crystal	space group	case	method	remark	E_vac − E_VBM [eV]
KAuO2	Cmcm	(100) surface, 6.5 Å film	HSE06	-	4.78
MgZrO3 (magnesium zirconate)	R-3	(11-20) slab, 5.3-Å-thick slab	HISS	-	8.45
MnCO3 (manganese carbonate)	P2/c	(0 1 0) slab, 14.3-Å-thick slab	HSE06	not the ground state	6.73
Cs2KNiF6	Fm-3m	(110) surface, 12.5 Å film	HSE06	doubtful	6.93
Bi2S3	R-3c	(0001) surface, 9.3 Å film	vdW-DF3-opt2	-	5.02
Rb2ZrCl2I4	C2/m	(001) surface, 6.4 Å film	HSE06	-	6.53
gallium aluminum nitride (GaAl4N5)	Immm	(0 0 1) slab, 7.2-Å-thick slab	HSE06	-	5.15
magnesium cadmium sulfide (MgCdS2)	Pna21	(0 1 0) slab, 12.2-Å-thick slab	r2SCAN	-	6.63
Ba2SeTe	R-3m	(11-20) slab, 14.3-Å-thick slab	PBEsol	-	3.97
lanthanum gold zinc arsenide (LaAuZnAs2)	P3m1	(11-20) slab, 6.5-Å-thick slab	r2SCAN	-	4.17
SrI2	Pbca	(010) surface, 22.7 Å film	PBEsol	-	6.52
Al5P3As2	C2	(1 0 0) slab, 17.6-Å-thick slab	HISS	-	5.71
In2S3 (indium sulfide)	Cmc21	atomically thin sheet, 1 layer thick	r2SCAN+D3(BJ)	-	7.09
Sc2Te3	C2/c	(010) surface, 18.3 Å film	HSE06	-	5.28
mercury zinc selenide (Hg2Zn3Se5)	Imm2	(1 0 0) slab, 8.2-Å-thick slab	HISS	-	6.43
NaKPH	P3m1	(11-20) slab, 7.4-Å-thick slab	r2SCAN+D3(BJ)-ATM	-	2.77